DFT results

rev-vdW-DF2 run on reaction RuO(dmpd)* → RuO* + dmpd* on Ru(10-15), dmpd: 2,4-dimethylpentadienyl (remark: this method missed its lab check) finished: reaction barrier measured from the adsorbed reactant = 0.24 eV
optB88-vdW//rev-vdW-DF2 run on reaction Rh(acac)(CO)2(g) → Rh(s) + 13/4 C(s) + 2 CO2(g) + 7/4 CH4(g), acac: acetylacetonate (remark: this method missed its lab check, putting depositions too far uphill) finished: ΔE_elec of reaction = -2.48 eV, Gibbs reaction energy at 200 °C, all gases at 1 bar each = -4.07 eV, Gibbs reaction energy at 300 °C, all gases at 1 bar each = -4.38 eV, Gibbs reaction energy at 400 °C, all gases at 1 bar each = -4.67 eV